Simulation summary

- wurtzite GaN [P63mc], Fe on Ga's site next to interstitial Be, charge +1, spin 2, about Cs symmetry, nucleus: Ga with 4 N at 1.92 to 1.96 Å, 2.98 Å from the atom with the most spin, mean of 2 alike: hybrid DFT (HSE06) (remark: the isotropic part lacks core polarization) ⁶⁹Ga principal hyperfine coupling constant (smallest in magnitude) 7.79 MHz, ⁶⁹Ga principal hyperfine coupling constant (second largest in magnitude) 8.80 MHz, largest-magnitude principal value of the ⁶⁹Ga hyperfine tensor 10.8 MHz
- beta-gallia, nitrogen-iron pair (NO–FeGa), charge +1, spin 5/2, on the Ga site with 6 O at a mean 2.00 Å and the O site with 3 Ga at a mean 1.87 Å, about Cs symmetry, nucleus: Ga with 6 O at 1.93 to 2.07 Å, 3.07 Å from the atom with the most spin, mean of 2 alike: hybrid DFT (HSE06) (remark: the isotropic part lacks core polarization) ⁶⁹Ga principal hyperfine coupling constant (smallest in magnitude) 2.70 MHz, ⁶⁹Ga principal hyperfine coupling constant (second largest in magnitude) 2.98 MHz, largest-magnitude principal value of the ⁶⁹Ga hyperfine tensor 4.98 MHz